First-principles data

According to HSE06 on r2SCAN geometries, a Ga atom (bonded to 4 O; 2.77 Å from the defect) at interstitial H (charge +1; as a hydroxyl; nearest metals Zn at 2.3 Å, Zn at 2.5 Å, Zn at 2.5 Å, Zn at 2.6 Å and Ga at 2.8 Å) in amorphous In-Ga-Zn oxide (In:Ga:Zn = 2:1:3) (remark: such values missed their lab check; a learned potential made the glass) has a quadrupole coupling C_Q of ⁷¹Ga of 17.5 MHz.

At the RPBE on r2SCAN geometries level, Co diffusion via vacancies in platinum dialuminide (space group #225) (substitutional on the Al site, paired with an Al vacancy, chemical potentials limited by the elemental phases or spontaneous vacancy formation, competing compounds neglected) (remark: the same calculation in r2SCAN missed its lab check; diffusion in real samples may be far faster) shows an activation energy of diffusion with equilibrium vacancies (Pt-rich) of 1.66 eV and an activation energy of diffusion with equilibrium vacancies (Al-rich) of 2.98 eV.

At the PBEsol ΔSCF on r2SCAN geometries level, a N–Cl defect pair (N_O–Cl_O) in cuprite (copper(I) oxide) (charge 0, atom: Cu with 1 O at 1.88 Å, 1 N at 1.89 Å, 5 Cu at 2.43 to 2.48 Å and 1 Cl at 2.80 Å, part of the defect) (remark: such values missed their lab check, which had only other elements) shows a core-level Cu 2p binding-energy shift (relative to the perfect crystal) of 0.16 eV.

According to PBEsol ΔSCF on r2SCAN geometries, a Ti–O defect pair (Ti_Si–O_C) in 4H-silicon carbide (space group #186) (4H polytype, charge +2, on the C site with 4 Si at 1.88 to 1.90 Å and the Si site with 4 C at 1.88 to 1.89 Å, atom: C with 3 Si at 1.87 to 1.88 Å and 1 Ti at 1.97 Å, 2.0 Å from the defect) (remark: such values missed their lab check) has a core-level C 1s binding-energy shift (relative to the same site in the perfect crystal) of 0.45 eV and a core-level C 1s binding-energy shift (relative to the mean over C's sites in the perfect crystal) of 0.42 eV.

According to r2SCAN ΔSCF on r2SCAN+rVV10 geometries, a C atom (bonded to O and Co; one of 6 alike) of intact adsorbed dicobalt hexacarbonyl tert-butylacetylene on hydroxylated monoclinic HfO2(-111), with 2.3 terminal OH and 2.3 bridging OH per nm² (coverage 0.76 per nm²) (remark: its lab check passed, but had no case like this; less sure, as electrons probably drifted into a level that the hole pulls down) has a core-level C 1s binding energy (from the vacuum level of the adsorbate-free surface, calibrated to one measured line) of 293.19 eV.

According to DFT (PBEsol), a single Cr adatom at a close-packed step of Al(100) (remark: the same calculation in r2SCAN+rVV10 missed its lab check on metal adatoms) has an adsorption energy at the step's foot, from the free atom (negative if bound) of -3.200 eV.

At the r2SCAN+rVV10 level, the reaction Al(CH3COO)2* + F* → Al vacancy + AlF(CH3COO)2(g) at a top Al atom (originally bonded to 3 F and 3 O) on fluorinated α-Al2O3(0001), with 10.2 F per nm² (in a rebuilt form of the surface, 1.37 nm² cell) (remark: not checked against measurements; the surface has many rebuilt forms, and lower ones may exist) shows a desorption energy of the etch product of 6.25 eV.

At the r2SCAN+rVV10 level, a shorted capacitor of tetragonal (P4mm) PbZr0.5Ti0.5O3 (001) between LaO-ended LaNiO3(001) electrodes (17 cation planes thick, ending in (Zr,Ti)O2, ordered alloy, cubic perovskite LaNiO3 strained to fit the film, abrupt single-domain model, planes counted from the interface that the polarization points away from) (remark: not checked against measurements; the electrode is strained by up to 5.1%) shows an out-of-plane polar cation-anion offset in cation plane 1 of 0.31 Å, an out-of-plane polar cation-anion offset in cation plane 2 of 0.38 Å, an out-of-plane polar cation-anion offset in cation plane 3 of 0.29 Å, an out-of-plane polar cation-anion offset in cation plane 4 of 0.38 Å, an out-of-plane polar cation-anion offset in cation plane 5 of 0.29 Å and an out-of-plane polar cation-anion offset in cation plane 6 of 0.38 Å.

According to DFT (LDA), a rutile-type TiO2–ZrO2 superlattice with (101) interfaces (single-domain P21/c phase at 0 K, repeating sequence of 2 and 2 cation layers, strain clamped at the stress-free state, undistorted rutile axes) (remark: the same calculation in r2SCAN+rVV10 missed its lab check; undoped rutile TiO2 comes out much too soft) has a lowest principal static permittivity of 54.1, a middle principal static permittivity of 69.8 and a highest principal static permittivity of 98.1.

According to HSE06 ΔSCF on r2SCAN geometries, a Zn–C defect pair (Zn_In–C_O) in bixbyite indium(III) oxide (charge +3, on the In site with 6 O at 2.13 to 2.23 Å, atom: O with 1 C at 1.29 Å and 2 In at 2.28 to 2.35 Å, 1.3 Å from the defect) (remark: such values missed their lab check) has a core-level O 1s binding-energy shift (relative to the perfect crystal) of 3.43 eV.

According to hybrid DFT (HSE06), oxygen vacancy (V_O) close to the interface between amorphous Y2O3 and amorphous SiO2 (distance to interface 1 = 0.2 Å, in a-SiO2, neighbors 2 × Si, 1 × Y, EF − E_VBM(a-Y2O3) = 0, μ from the O2 molecule) (remark: one site in one model; not checked against measurements) has a formation energy (charge +1) of 4.81 eV and a formation energy (charge 0) of 5.40 eV.

According to rev-vdW-DF2//r2SCAN+rVV10, the reaction NiCl2(CO)* + CO(g) → NiCl2(CO)2* at a top Ni atom (originally bonded to 5 O) on clean (100) surface of NiO (1.38 nm² slab cell) (remark: not checked against measurements; a state may be metastable; another spin state is close in energy; electrons also move or pair) has a reaction energy of the ligand's uptake of -1.05 eV.

According to r2SCAN with a full core hole, the mean spectrum of 8 random O atoms in non-crystalline In-Zn oxide of metal composition In:Zn = 1:5 (no defects, quench #3, broadening = 1 eV, energy calibrated to expt. ZnO peak) (remark: not checked against measurements; a learned potential made the glass) has a peak cross-section of the O K-edge absorption (1st of 2 peaks) of 0.89 Mb and a peak cross-section of the O K-edge absorption (2nd of 2 peaks) of 0.86 Mb.

At the PBEsol on r2SCAN geometries level, Ge diffusion via vacancies in molybdenum phosphide (space group #187) (on the Mo sublattice, in a pair with one Mo vacancy) (remark: not checked against measurements; a structure wasn't relaxed in its final electronic state) shows a solute-vacancy binding energy (positive if they attract) of 0.29 eV.

At the binary-encounter-Bethe (BEB) theory on G0W0 levels//ωB97X-D3(BJ) level, gaseous W(NH2) (name: amidotungsten) (remark: not checked against measurements; a ground state's spin is unsure) shows a total electron-impact ionization cross section at 8 eV of 0.597 Å², a total electron-impact ionization cross section at 10 eV of 2.05 Å², a total electron-impact ionization cross section at 12 eV of 3.38 Å², a total electron-impact ionization cross section at 15 eV of 5.08 Å², a total electron-impact ionization cross section at 20 eV of 7.22 Å² and a total electron-impact ionization cross section at 30 eV of 9.50 Å².

At the optB86b-vdW on r2SCAN geometries level, solute K atoms in Ta4N5 (space group #87) (chemical potentials bounded by the elemental phases or spontaneous vacancy formation, competing compounds not considered) (remark: not checked against measurements) shows an equilibrium activation energy of diffusion as an interstitial, from its most stable site (Ta-rich) of 5.44 eV and an equilibrium activation energy of diffusion as an interstitial, from its most stable site (N-rich) of 6.60 eV.

According to LAK with a full core hole on r2SCAN geometries, an O atom (neighbours Ga at 1.86 Å (which has 4 O), Zn at 2.15 Å (5 O), In at 2.19 Å (5 O), In at 2.23 Å (6 O); 3.33 Å from the defect) at an O vacancy (charge 0; the missing O was bonded to 2 In and 2 Ga; nearest metals Ga at 1.7 Å, In at 1.9 Å, Ga at 2.6 Å, In at 2.7 Å and Ga at 3.6 Å) in amorphous In-Ga-Zn oxide (In:Ga:Zn = 2:3:1) (remark: such values missed their lab check; a learned potential made the glass) has a shift of the onset of the O K-edge absorption (relative to the same atom without the defect) of 0.19 eV and a shift of the centroid of the O K-edge absorption (relative to the same atom without the defect) of 0.11 eV.

At the HISS level, Al on Si's site next to Si on N's site in β-Si3N4 (space group P63/m) (on the N site with 3 Si neighbours at a mean 1.73 Å, net spin 1 μB at charge +3 and 0 μB at charge +2, in a metastable form at charge +3) (remark: it has rearranged away from the named sites; one charge is never the lowest (negative U)) shows a mass-weighted displacement ΔQ between the charge states (+3/+2) of 1.42 amu^½ Å and a largest displacement of an atom between the charge states (+3/+2) of 0.12 Å.

According to HSE06-D3(BJ)//r2SCAN+rVV10 with a ωB97M-V cluster correction, the reaction Ga(CH3)2* + H* → GaCH3* + CH4(g) (elimination from an adsorbed fragment; the group's CH3 leaves with the other site's H, and its Ga atom bonds to that site) at two bonded surface atoms (Si-Ga(CH3)2 and Si-H) on Si(110) with all other surface sites terminated by H (A_cell = 1.25 nm²) (remark: not checked against measurements) has a reaction energy (to the separated products) of 1.17 eV, a reaction energy (to the adsorbed products, before desorption) of 1.02 eV and a desorption energy of the gaseous product of 0.16 eV.

At the DD-PBE0 on HSE06 geometries level, a Si–Al defect pair (Si_Zr–Al_Zr) in baddeleyite (zirconium dioxide) (charge 0, spin 1/2, about C1 symmetry, nucleus: Si with 4 O at 1.64 to 1.66 Å, part of the defect, 2.89 Å from the atom with the most spin) (remark: a lower, rearranged state exists) shows a net spin on the atom (in its Voronoi cell) of -0.005 electrons.

At the HSE06 (partly with r2SCAN force constants) + T-matrix and Boltzmann transport level, interstitial W in cubic BAs (space group F-43m) (neutral, 1e20 defects/cm³) (remark: the same calculation in r2SCAN missed its lab check; from a small supercell, whose images affect the defect strongly) shows a reduction of the lattice thermal conductivity at 300 K of 95 % and an added thermal resistivity at 300 K of 13 m K/kW.

At the r2SCAN+rVV10//rev-vdW-DF2 level, the reaction Al(iPr-amd)(CH3)* → Al(iPr-amd)* + CH3* on Al/Cu-terminated η2-CuAl(001) (axes b < c < a) (iPr-amd: N,N'-diisopropylacetamidinate) (remark: this method puts whole depositions too far uphill) shows a reaction energy (each species adsorbed separately) of 0.79 eV.

At the RPBE level, Mo-doped Σ7 (321)[-111] symmetric tilt grain boundary in fcc Ir (A = 0.83 nm² per solute) (remark: the same calculation in r2SCAN missed its lab check) shows a segregation energy from a substitutional site in bulk Ir (negative if bound) (most stable site) of -0.01 eV.

At the r2SCAN ΔSCF on r2SCAN+rVV10 geometries level, an O atom (in C2H6ClO3Si; bonded to 2 O) of the adsorbed product of the step O-SiMe2Cl* + O3 → O-SiMeCl(OOOMe)* (earlier: SiMe2Cl2 binds at O-H and loses Cl as HCl) on α-cristobalite SiO2(101) with 4.9 single silanols per nm² (coverage 0.61 per nm²) (remark: not checked against measurements; the product may have lower forms) shows an initial-state part of the O 1s shift (relative to O bonded to 2 O in gaseous O3) of -4.15 eV.